When HfTiFe₃Sb₂ in Cm (R3m configuration) is calculated with hybrid DFT (HSE06), the calculated E_gap is 1.80 eV.